formula	symmetry	method	result
Ag4Mg7Sr3	C2/m	DFT (r2SCAN)	resistivity times mean free path along worst axis 25.6 ×10⁻¹⁶ Ω m²
Sn3Ni2Sc2	Cmcm	DFT (r2SCAN)	resistivity times mean free path along worst axis 26.8 ×10⁻¹⁶ Ω m²
LaRuZn	P-62m	DFT (r2SCAN)	resistivity times mean free path along worst axis 30.8 ×10⁻¹⁶ Ω m²
PrYbSe3	Cmcm	r2SCAN+rVV10	resistivity times mean free path along worst axis 385 ×10⁻¹⁶ Ω m²
ZnPtCa4	C2/c	DFT (r2SCAN)	resistivity times mean free path along worst axis 31.1 ×10⁻¹⁶ Ω m²
Al2Ru2Sc	P4/mbm	DFT (r2SCAN)	resistivity times mean free path along worst axis 20.1 ×10⁻¹⁶ Ω m²
Ga12Fe7	P-1	DFT (r2SCAN)	resistivity times mean free path along worst axis 21.7 ×10⁻¹⁶ Ω m²; spin polarisation of current 68 %
Al4Co2Fe	I4/mmm	DFT (r2SCAN)	resistivity times mean free path along worst axis 32.5 ×10⁻¹⁶ Ω m²; spin polarisation of current -47 %
Pb3AgZr5	P63/mcm	DFT (r2SCAN)	resistivity times mean free path along worst axis 42.6 ×10⁻¹⁶ Ω m²
Al3RhSc2YSi2	Amm2	DFT (r2SCAN)	resistivity times mean free path along worst axis 32.7 ×10⁻¹⁶ Ω m²
ScZrRuGa	P4mm	DFT (r2SCAN)	resistivity times mean free path along worst axis 41.6 ×10⁻¹⁶ Ω m²
Zn9Mg2Sr3	Immm	DFT (r2SCAN)	resistivity times mean free path along worst axis 25.9 ×10⁻¹⁶ Ω m²
Sc3Ru	Immm	DFT (r2SCAN)	resistivity times mean free path along worst axis 21.7 ×10⁻¹⁶ Ω m²
YPd2Zn5	Immm	DFT (r2SCAN)	resistivity times mean free path along worst axis 16.4 ×10⁻¹⁶ Ω m²
Ta2NbW5	I4/mmm	DFT (r2SCAN)	resistivity times mean free path along worst axis 11.2 ×10⁻¹⁶ Ω m²
InCu2Er2	P4/mbm	DFT (r2SCAN)	resistivity times mean free path along worst axis 17.3 ×10⁻¹⁶ Ω m²